Computed values

- a regular Si-Si bond with added 2 H near the interface of Si4O5N2 on Si(001), 1.0 Å into the Si from interface 1: HSE06 (remark: one site in one model; its rebonding leaves an atom further out short of a bond; the defect moves or rebonds away from this site; this method missed its lab check) isotropic Si-29 hyperfine coupling of the atom with the most spin (charge state +1) -115.9 MHz
- a-La2O3/a-SiO2 interface with a nearby oxygen vacancy, 0.1 Å into the amorphous SiO2 from interface 2, at a site bonded to 2 La + 1 Si: HSE06 (remark: one site in one model; this method missed its lab check) isotropic Si-29 hyperfine coupling of the atom with the most spin (charge state +1) -822.1 MHz
- silicon vacancy close to the Si(001)/Al2O3 interface, 8.6 Å into the Si from interface 2, the lower (001) face of Si against Al2O3, at a site bonded to 4 Si: HSE06 (remark: one site in one model; this method missed its lab check) isotropic Si-29 hyperfine coupling of the atom with the most spin (charge state -2) -227.9 MHz
- N vacancy with added H near the interface of Si3N4 on the polar faces of GaN, 3.4 Å into the amorphous Si3N4 from interface 1, the Ga face, (0001), of GaN against Si3N4: HSE06 (remark: one site in one model; the passivant doesn't stay bonded at the defect; its depth differs with its charge; this method missed its lab check) isotropic Si-29 hyperfine coupling of the atom with the most spin (charge state +1) -873.2 MHz